First-principles data

## Ti (Fm-3m), neutral H interstitial, 27-atom cell, from the pure elements
revPBE results
remark: doubtful: it includes the strain energy of another functional's geometry
formation energy: -0.46 eV

## InAs, neutral point defect Cuᵢ, 32-atom cell, In-rich growth conditions
GGA-PBEsol results
formation energy: 1.50 eV

## In₂NS (R-3m, No. 166), neutral point defect V_{N}, 28-atom supercell, referenced to the pure elements
GGA-PBEsol results
remark: doubtful: it includes the strain energy of another functional's geometry
formation energy: -0.32 eV

## HfSnO4 (Cmmm), neutral Sn vacancy, 24-atom cell, from the pure elements
MACE-MPA-0 (machine-learned potential) results
formation energy: 11.31 eV

## Ga5PAs4 (Cm), neutral Ga vacancy (site 2 of 5), 30-atom cell, from the pure elements
r²SCAN results
remark: doubtful
formation energy: 3.60 eV

## HfZrC2 (P4/nmm), neutral C vacancy (next to 5 Hf and 1 Zr), 32-atom cell, from the pure elements
PET-OMat-S (machine-learned potential) results
formation energy: 1.36 eV

## LaRu₂As₂ (I4/mmm, No. 139), neutral point defect Ruᵢ, 25-atom supercell, referenced to the pure elements
PET-OMat-S (machine-learned potential) results
formation energy: 2.03 eV

## CeCo₂Si₂ (I4/mmm, No. 139), neutral point defect V_{Ce}, 25-atom supercell, referenced to the pure elements
RPBE results
remark: doubtful: it includes the strain energy of another functional's geometry
formation energy: 3.72 eV

## Li₃TaO₄ (Pmn2₁, No. 31), neutral point defect V_{Ta}, 32-atom supercell, referenced to the pure elements
SevenNet-l3i5+D3(BJ) (machine-learned potential) results
formation energy: 14.22 eV

## hexagonal La₂O₂S, neutral point defect Hᵢ, 30-atom supercell, referenced to the pure elements
DFT-LDA results
remark: doubtful: it includes the strain energy of another functional's geometry
formation energy: 1.73 eV

## Pd₂Si (P31m, No. 157), neutral point defect V_{Si} (site 2 of 2), 27-atom cell, Pd-rich growth conditions
GGA-PBE results
formation energy: 0.55 eV

## HfSnS₄ (P3m1, No. 156), neutral point defect V_{S} (site 3 of 4), 24-atom supercell, referenced to the pure elements
r²SCAN results
remark: doubtful: it includes the strain energy of another functional's geometry
formation energy: 4.37 eV

## Li2TaNbO6 (R3), neutral Nb-on-Ta antisite, 40-atom cell, from the pure elements
GGA-PBE results
remark: doubtful: it includes the strain energy of another functional's geometry
formation energy: 0.72 eV

## W3MoSe8 (P-6m2), neutral Se vacancy (site 3 of 4), 36-atom cell, from the pure elements
MACE-MPA-0 (machine-learned potential) results
remark: doubtful: it includes the strain energy of another functional's geometry
formation energy: 2.42 eV

## Sb4SSe3I4 (Pm), neutral Sb vacancy (site 2 of 4), 24-atom cell, from the pure elements
PBE+D3(BJ) results
formation energy: 2.62 eV

## ε-InSe (P-6m2), neutral In vacancy (site 2 of 2), 32-atom cell, In-rich
SevenNet-0+D3(BJ) (machine-learned potential) results
formation energy: 1.88 eV

## NbTi₃Si₄ (Pmmm, No. 47), neutral point defect Si_{Ti} (site 2 of 3), 32-atom supercell, referenced to the pure elements
GGA-PBE results
formation energy: 1.34 eV

## TiGeSi (F222, No. 22), neutral point defect V_{Ti} (next to 4 Ge and 6 Si), 36-atom supercell, referenced to the pure elements
AM05 results
remark: doubtful: it includes the strain energy of another functional's geometry
formation energy: 3.78 eV

## TaMoSe4 (P-6m2), neutral Mo vacancy, 24-atom cell, from the pure elements
rev-vdW-DF2 results
remark: doubtful: it includes the strain energy of another functional's geometry
formation energy: 4.89 eV

## Sc2InN3 (Immm), neutral Sc vacancy, 30-atom cell, from the pure elements
rSCAN results
remark: doubtful: it includes the strain energy of another functional's geometry
formation energy: 9.75 eV

## ordered Sc₀.₅In₀.₅N (R-3m, No. 166), neutral point defect In_{Sc}, 28-atom supercell, referenced to the pure elements
GGA-PBE results
formation energy: 4.48 eV

## NiCuSb₂ (P-3m1, No. 164), neutral point defect V_{Sb}, 36-atom supercell, referenced to the pure elements
vdW-DF-cx results
remark: doubtful: it includes the strain energy of another functional's geometry
formation energy: 1.98 eV

## Sb3GaSe4Te2, neutral Sb vacancy (site 1 of 3) in a sheet, 20-atom cell, from the pure elements
r²SCAN results
formation energy: 1.91 eV

## Li₄Pt₃Pd₃B₂ (P2₁, No. 4), neutral point defect Li_{Pt} (site 1 of 3), 24-atom supercell, referenced to the pure elements
GGA-PBEsol results
formation energy: 0.31 eV

## alpha-PbO2-type SnO2 (Pbcn), neutral Sn interstitial, 48-atom cell, O-rich
r²SCAN results
remark: doubtful
formation energy: 13.25 eV

## 3R-CuInO₂, neutral point defect Cuᵢ, in-plane strain: -2% biaxial, plane: (0001), cell size: 28 atoms, μ_i = μ_i(pure element)
PET-OMat-S (machine-learned potential) results
formation energy: 2.12 eV

## Li₁₆Nb₂N₈O (R-3, No. 148), neutral point defect V_{N} (site 1 of 2), 27-atom supercell, referenced to the pure elements
GGA-PBE results
formation energy: 4.25 eV

## BaEuSi₄ (P-3m1, No. 164), neutral point defect Hᵢ, 24-atom supercell, referenced to the pure elements
r²SCAN results
remark: doubtful: it includes the strain energy of another functional's geometry
formation energy: 0.05 eV

## TiTaAlC (P-3m1, No. 164), neutral point defect V_{Ta}, 32-atom supercell, referenced to the pure elements
GGA-PBEsol results
formation energy: 4.12 eV

## ordered WGe₀.₂₅Si₁.₇₅ (Amm2, No. 38), neutral point defect V_{Si} (site 4 of 5), 36-atom supercell, referenced to the pure elements
PET-MAD-S 1.6 (machine-learned potential) results
formation energy: 1.68 eV

## PdTaNbS₆, neutral point defect Pd_{S} (site 1 of 6) in a sheet, 27-atom supercell, referenced to the pure elements
DFT-LDA results
remark: doubtful: it includes the strain energy of another functional's geometry
formation energy: 2.77 eV

## marcasite-type FeSe2 (Pnnm), neutral Se-on-Fe antisite, 24-atom cell, Fe-rich
GGA-PBEsol results
formation energy: 5.06 eV